Simulation summary

[r²SCAN+rVV10 shifted to the HSE06 gap] Cl4PoRb2 [I4/mmm, no. 139]: threshold energy for direct absorption of 1 per micrometer = 3.19 eV, calculated absorption onset relative to the band gap = 0.29 eV, threshold energy for direct absorption of 10 per micrometer = 5.08 eV, direct absorption coefficient at 589 nm = 0.00 per μm, theoretical maximum power conversion efficiency of a 0.5 μm thick solar cell from direct absorption = 2.2 %
[r2SCAN meta-GGA] zircon-type AsO4Y: ab-plane effective electron mass = 0.52 m₀, electron effective mass along the c axis = 0.47 m₀
[r2SCAN meta-GGA] NaCuF3 [P21/c]: net spin moment = 0.00 μ_B/atom
[r²SCAN+rVV10] BiPuRb2S4 [P2/m, no. 10]: unsigned on-site spin magnetic moment (Pu, w/ SOC) = 4.56 μ_B
[r2SCAN meta-GGA] CuGaIr2 [Fm-3m, no. 225], Ir-193 Moessbauer spectrometry: Ir Mössbauer isomer shift with respect to iridium metal = -1.11 mm/s, QS(Ir) = 0.00 mm/s
[r2SCAN meta-GGA] CoCrNi3 [P2_1/m, no. 11]: magnetisation μ0M = 0.68 T, degree of spin polarisation at the Fermi energy = -47 %
[r²SCAN+U] CoO6Sr2Te [P2_1/c, no. 14]: Vzz(Sr) = -3.96 ×10²¹ V/m², ηQ(Sr) = 0.53, Sr quadrupolar coupling constant CQ (absolute value) = 29.2 MHz, maximum strontium nuclear quadrupole resonance (NQR) frequency = 4.76 MHz, Vzz(Co) = 8.71 ×10²¹ V/m², ηQ(Co) = 0.10
[r²SCAN+rVV10] Cs2Hg6S7 [P42nm]: ab-plane effective electron mass = 0.22 m₀, electron effective mass along the c axis = 0.17 m₀